First-principles data

According to r2SCAN+rVV10, with faces that a learned potential relaxed and DFT didn't, BaScSb (space group No. 139) (face: (0 0 1)) has an energy of formation of a 5 nm nanocrystal based on surface slabs optimised with an ML potential instead of DFT of -0.821 eV/atom.
At the BEEF-vdW, with faces that a learned potential relaxed and DFT didn't level, Sc₂HCl (space group No. 156) (face: (0 0 1)) shows an energy of formation of a 5 nm nanocrystal based on surface slabs optimised with an ML potential instead of DFT of -0.826 eV/atom.
According to r2SCAN+rVV10, with faces that a learned potential relaxed and DFT didn't, RuTeS (space group No. 198) has an energy of formation of a 5 nm nanocrystal based on surface slabs optimised with an ML potential instead of DFT of -0.294 eV/atom.
According to r2SCAN, with faces that a learned potential relaxed and DFT didn't, NbPS (space group No. 71) has an energy of formation of a 5 nm nanocrystal based on surface slabs optimised with an ML potential instead of DFT of -0.824 eV/atom.
According to r2SCAN, with faces that a learned potential relaxed and DFT didn't, Sc₂MnRh₅B₂ (space group No. 127) has an energy of formation of a 5 nm nanocrystal based on surface slabs optimised with an ML potential instead of DFT of -0.596 eV/atom.
According to r2SCAN, with faces that a learned potential relaxed and DFT didn't, BaSrPtHg (space group No. 216) has an energy of formation of a 5 nm nanocrystal based on surface slabs optimised with an ML potential instead of DFT of -0.484 eV/atom.
According to r2SCAN, with faces that a learned potential relaxed and DFT didn't, Ti2Hg2C (space group P-3m1) (face: (0 0 1)) has an energy of formation of a 5 nm nanocrystal based on surface slabs optimised with an ML potential instead of DFT of -0.348 eV/atom.
According to r2SCAN, with faces that a learned potential relaxed and DFT didn't, PbHfS3 (space group Pnma) has an energy of formation of a 5 nm nanocrystal based on surface slabs optimised with an ML potential instead of DFT of -1.277 eV/atom.
At the r2SCAN, with faces that a learned potential relaxed and DFT didn't level, Ca₂MnIrSi₂ (space group No. 129) shows an energy of formation of a 5 nm nanocrystal based on surface slabs optimised with an ML potential instead of DFT of -0.519 eV/atom.
According to r2SCAN, with faces that a learned potential relaxed and DFT didn't, Ti₂Hg₂O (space group No. 164) (face: (0 0 1)) has an energy of formation of a 5 nm nanocrystal based on surface slabs optimised with an ML potential instead of DFT of -0.934 eV/atom.
At the r2SCAN, with faces that a learned potential relaxed and DFT didn't level, ordered Cs₀.₅Li₀.₅ZnSb (space group No. 164) (face: (0 0 1)) shows an energy of formation of a 5 nm nanocrystal based on surface slabs optimised with an ML potential instead of DFT of -0.378 eV/atom.
At the r2SCAN, with faces that a learned potential relaxed and DFT didn't level, TmScS₃ (space group No. 148) shows an energy of formation of a 5 nm nanocrystal based on surface slabs optimised with an ML potential instead of DFT of -2.133 eV/atom.
At the r2SCAN, with faces that a learned potential relaxed and DFT didn't level, Y₃BPI (space group No. 156) shows an energy of formation of a 5 nm nanocrystal based on surface slabs optimised with an ML potential instead of DFT of -0.897 eV/atom.